Computed values

an O vacancy near the interface of orthorhombic Hf0.5Zr0.5O2(100) on amorphous SiO2, 0.3 Å into the orthorhombic Hf0.5Zr0.5O2 from interface 1; HSE06 hybrid DFT (remark: one site in one model; shallow levels aren't counted); thermodynamically stable charge state at E$_F$ = E$_{VBM}$ of orthorhombic Hf$_{0.5}$Zr$_{0.5}$O$_2$ 2 e; stable charge state with the Fermi level at the CBM of orthorhombic Hf$_{0.5}$Zr$_{0.5}$O$_2$ -2 e